| crystal | space group | lab value | functional | remark | formation energy [eV/atom] |
|---|---|---|---|---|---|
| HfMo4Se10 | #164 | - | r²SCAN+rVV10 | - | -0.65 |
| dinickel boride (Ni2B) | #12 | Ni2B (tetragonal, I4/mcm): formation enthalpy -63.8 kJ/mol, or -0.22 eV/atom (298 K) | RPA@r²SCAN | - | -0.19 |
| CuZr3N | #47 | - | r²SCAN+rVV10 | - | -0.74 |
| Zn2HfTiO6 | #146 | - | N12 | - | -2.48 |
| AuAgIn3Sn | #25 | - | PET-MAD-S 1.6 (machine-learned potential) | - | -0.12 |
| Te3SeO12 | P2 | - | r2SCAN | - | -0.73 |
| MgZnGeO4 | #36 | - | MS1 | - | -1.91 |
| LuSc2N | R-3m | - | rev-vdW-DF2 | - | -0.99 |
| GaAl3 | C2/m | - | SCAN | doubtful: it includes the strain energy of another functional's geometry | 0.00 |
| InAl4P4N | #160 | - | r2SCAN | - | -0.58 |
| Ti6Ga2N | P-3m1 | - | PBEsol | - | -0.78 |
| Ca2CuZn | #160 | - | optPBE-vdW | - | -0.20 |
| calcium scandate (CaSc2O4) | #227 | - | r²SCAN+D3(BJ) | - | -3.72 |
| Sr2Lu2Cu2SeS5 | Cm | - | PET-OMAD-S (machine-learned potential) | - | -1.63 |
| SnGe8C | #160 | - | PET-OMAD-S (machine-learned potential) | - | 0.31 |
| Zr2Co2Au | #71 | - | HSE06 | doubtful: it relaxed to a cell whose proportions differ from the given one's by over 8% | -0.30 |
| Ga2GeTe | #122 | - | BEEF-vdW | - | -0.21 |
| TaNi | #63 | - | PET-OMat-S (machine-learned potential) | - | -0.20 |
| Ni2Ga2Sn | #164 | - | RPA@r²SCAN | - | -0.29 |
| ordered SiSe1.5S0.5 | #4 | - | SCAN+rVV10 | - | -0.56 |
| NaLaSe2 | #166 | - | HSE06 | - | -1.96 |
| CdHgZn3S3Te2 | #8 | - | HSE06 | - | -0.65 |
| Ra3Sr3S2O4 | #2 | - | HSE06 | doubtful: it includes the strain energy of another functional's geometry | -2.31 |
| LaY2Cd | #123 | - | PBEsol | - | -0.17 |